{"compound": "reduced-density amorphous InGaZnO4 (ρ = 5.24 g cm⁻³)", "system": "In atom (neighbours O at 2.04, 2.11, 2.16 and 2.51 Å; nearest metal Zn at 3.05 Å; 1.94 Å from the defect) with the most spin in its sphere at an O vacancy holding one H (charge 0; as H on metal; the missing O was bonded to 2 In and 1 Zn; nearest metals In at 1.8 Å, In at 1.9 Å, Zn at 2.2 Å, Zn at 2.5 Å and In at 3.5 Å)", "method": "HSE06 on r2SCAN geometries", "remark": "not checked against measurements; a learned potential made the glass; this method's Ga and In couplings were 30 to 70% too small in two measured radicals; the isotropic part lacks core polarization; this form is never the stable one in HSE06", "¹¹⁵In isotropic hyperfine coupling constant [MHz]": 2823, "¹¹⁵In hyperfine coupling tensor principal component (smallest in magnitude) [MHz]": 2742, "¹¹⁵In hyperfine interaction along the principal axis of second-strongest coupling [MHz]": 2746, "largest-magnitude principal value of the ¹¹⁵In hyperfine tensor [MHz]": 2981}